DFT (LDA) predicts that wurtzite GaN with Gd on 8.33% of the cation sites ((0001) film at +1% biaxial strain, one quasi-random Ga44Gd4N48 cell) (remark: not checked against measurements) has a longitudinal sound speed along c at open circuit of 7.22 km/s.
ωB97M-V without VV10//ωB97X-D3(BJ) gives gaseous TiCpH2 (name: (cyclopentadienyl)dihydridotitanium) (remark: not checked against measurements) a mean static electronic polarizability of 13.7 Å³.
scalar-relativistic ωB97M-V predicts that a free pair of neutral palladium and lanthanum atoms (lowest electronic state found, relative to the separate atoms) (remark: not checked against measurements) has an interaction energy (0.8 Å apart) of 689.3 eV, an interaction energy (0.9 Å apart) of 428.1 eV, an interaction energy (1 Å apart) of 262.7 eV, an interaction energy (1.1 Å apart) of 160.7 eV, an interaction energy (1.2 Å apart) of 98.53 eV and an interaction energy (1.3 Å apart) of 60.44 eV.
ωB97M-V//PBE0-D3(BJ) gives the gas-phase reaction Ga(NMe2) → GaH + MeN=CH2 (remark: not checked against measurements) a reaction enthalpy at 298 K of 170.7 kJ/mol, a Gibbs energy of reaction at 298 K and 1 bar of 128 kJ/mol, a Gibbs energy of reaction at 500 K and 1 bar of 98 kJ/mol and a Gibbs energy of reaction at 700 K and 1 bar of 69 kJ/mol.
hybrid DFT (HSE06) predicts that Ta at the Y position (Ta_Y) in cubic Y2O3 in Ia-3, no. 206 (on the 24d site with 6 O neighbours at a mean 2.28 Å) (remark: the carriers may be the host's own; a charge may not be stable) has a lowest stable charge of -1 e.
DFT (r2SCAN) predicts that an O vacancy near the interface of SiO2 on Si3N4 (5.1 Å into the amorphous SiO2 from interface 1, at a site bonded to 2 Si) (remark: one site in one model; includes a wider rearrangement of the stack; not converged with the cell's size; the same calculation in HSE06 missed its lab check) has a transition level above valence band of amorphous Si3N4 (+2/0) of 0.44 eV.
DFT (r2SCAN) gives an O atom (bonded to 2 In and 2 Zn; 3.58 Å from the defect) at an O vacancy (charge +2; the missing O was bonded to 1 In and 3 Zn; nearest metals Zn at 2.2 Å, Zn at 2.6 Å, In at 2.7 Å, Zn at 2.7 Å and Zn at 3.3 Å) in amorphous In-Ga-Zn-O (In:Ga:Zn = 3:1:1) (remark: not checked against measurements; a learned potential made the glass; without the cell's charged background, about 0.2 eV higher per unit of positive charge; with the core hole its sign may differ) an initial-state O 1s binding-energy shift (relative to its element's mean in the defect-free film) of 0.09 eV and an initial-state O 1s binding-energy shift (relative to the same atom without the defect) of 0.06 eV.
ωB97M-V//ωB97X-D3(BJ) gives the gas-phase ion-pair formation e⁻ + GaMe(SiMe3) → GaMe⁺ + SiMe3⁻ + e⁻ (remark: not checked against measurements) a thermochemical threshold energy at 0 K of 8.11 eV.
ωB97M-V//r2SCAN+rVV10 gives the reaction O-H* + MoO2Cl2 → O-MoO2Cl* + HCl at a full inhibitor layer of hexafluoroacetylacetone (enol) (bound by Hhfac + OH* → C5HO2F6* + H2O; 2.7 per nm²) on amorphous Al2O3 with 7.2 OH per nm² (1.11 nm² cell) (remark: not checked against measurements; one patch of a glass that a learned potential made; the slab has a lower form) a transition-state energy (relative to the separated reactants) of 0.67 eV, an activation barrier (from the adsorbed state) of 1.14 eV, a reaction energy (from the separated reactants to the adsorbed products) of 0.05 eV and a reaction energy (from the separated reactants to the separated products) of 0.16 eV.
rev-vdW-DF2 gives O adatom on a freestanding GaS monolayer (remark: the same atoms are lower as another defect; such values missed their lab check) a transition level above valence band (0/-1) of 2.72 eV, a transition level below conduction band (0/-1) of -0.29 eV, a transition level relative to the vacuum level (0/-1) of -3.72 eV, a transition level above valence band (-1/-2) of 3.01 eV, a transition level below conduction band (-1/-2) of -0.58 eV and a transition level relative to the vacuum level (-1/-2) of -3.43 eV.
r2SCAN+rVV10 predicts that the reaction Si-CH3 + HBr → Si-Br + CH4 of one molecule with one Si-CH3 bond in amorphous SiCN:H dielectric whose H atomic fraction is 39% (represented by Si36N22C28H54) (at one 1.87 Å bond picked for a low transition state, with the attacked Si bonded to 1 N and 3 C, and the leaving C to 3 H and 1 Si at angles of 111°, 111° and 112° to the bond, in the product) (remark: the glass is a bond-switching model) has a distance from the attacked Si to the molecule's Br of 2.28 Å.
RPBE//rev-vdW-DF2 gives the reaction SiH2Br* → SiHBr* + H* on Si-terminated C54-TiSi2(111) an activation barrier from the adsorbed reactant of 0.19 eV.